Computed values

Task: estimate the r²SCAN+rVV10 result for lanthanum-doped Hf0.5Zr0.5O2 in the polar Pca2_1 phase, La on 6.25% of cation sites with compensating V_O on 1.56% of O sites ((001) epitaxial film, -2% biaxial strain, alloy modeled by one Hf15Zr15La2O63 SQS).
Answer: mean Bader charge on La atoms 2.13 e, mean Bader charge on Hf atoms 2.72 e, mean Bader charge on Zr atoms 2.68 e and mean Bader charge on O atoms -1.35 e